Simulation summary

Compound & Symmetry & Case & Theory & Remark & Result \\
\hline
tetragonal Se2Si & No. 122 & +3.6% biaxial strain in the (001) plane, other dimensions held & GGA-PBEsol & - & elastic strain energy 7.408 meV/atom; mean in-plane normal stress in the tension-positive convention 1.283 GPa \\
HgZn2CdSSe3 & Cm & -1.5% biaxial strain in the (001) plane & r²SCAN & - & wavenumber of the lowest-lying optical phonon at the Brillouin zone centre (negative if imaginary) 21.78 cm-1 \\
rhombohedral S4TeZn5 & No. 160 & - & MACE-MPA-0+D3(BJ) (machine-learned potential) & - & wavenumber of the lowest-lying optical phonon at the Brillouin zone centre (negative if imaginary) 34.09 cm-1 \\
TaRuAgNi & Pmmm & - & r²SCAN & - & bulk resistivity at room temperature 14.6 micro-ohm cm \\
cubic NSi2Sr6 & No. 225 & - & GGA-PBEsol & without LO-TO splitting & ω_max(Γ) 391 cm-1 \\
Zr2N2O & I4/mmm & - & HSE & - & calculated VBM–CBM gap 2.67 eV \\
ZrRuPdGa & F-43m & - & PET-OMat-S (machine-learned potential) & - & wavenumber of the lowest-lying optical phonon at the Brillouin zone centre (negative if imaginary) 128.9 cm-1 \\
rhombohedral F6SbSc & No. 148 & - & PET-MAD-S 1.6+D3(BJ) (machine-learned potential) & doubtful: it relaxed to a cell whose proportions differ from the given one's by over 8% & C44 34.36 GPa; Poisson's ratio (Hill) 0.155; longitudinal sound speed in the polycrystalline material 3.280 km/s; polycrystalline transverse sound velocity 2.095 km/s; Debye temperature derived from elastic moduli 276.5 K \\
Sr2YLaIr & P4/mmm & - & BLYP & - & wavenumber of the lowest-lying optical phonon at the Brillouin zone centre (negative if imaginary) 38.23 cm-1 \\
rhombohedral Ag2CaGa & No. 166 & - & vdW-DF-cx & doubtful: it relaxed to a cell whose proportions differ from the given one's by over 8% & C13 33.15 GPa; C33 15.85 GPa; C44 26.26 GPa; Poisson's ratio (Hill) 0.273; longitudinal sound speed in the polycrystalline material 2.852 km/s; polycrystalline transverse sound velocity 1.594 km/s \\
tetragonal AgSc2Zn & No. 123 & - & PET-MAD-S 1.6 (machine-learned potential) & - & G_VRH 38.32 GPa; polycrystalline Young's modulus (Hill) 98.52 GPa; C11 110.8 GPa; C12 59.53 GPa; C13 60.49 GPa; C33 107.0 GPa \\
trigonal Mg2SSe & No. 156 & 1 + 1 superlattice & r²SCAN & - & calculated density 2.724 g/cm3; mean NN distance 2.480 angstrom; cell length a 4.117 angstrom; lattice parameter c 6.630 angstrom; average distance from Se to its 4 nearest neighbors 2.548 angstrom; average distance from S to its 4 nearest neighbors 2.473 angstrom \\
α-Sn & No. 227 & -3% uniaxial strain along [110] & WC & - & DOS within ~0.2 eV of E_F 0.084 states/eV per atom \\
orthorhombic MnO6Pd2Pt & No. 65 & +1.5% biaxial strain in the (001) plane & HSE & - & calculated VBM–CBM gap 0.00 eV \\
rhombohedral Al2B4N5Sb & No. 146 & - & GGA-PBEsol & - & Debye temperature derived from elastic moduli 742.2 K \\
Ba2AgCuTe2F2 & P-4m2 & at 2 GPa & r²SCAN & - & change in cell volume -3.820 % \\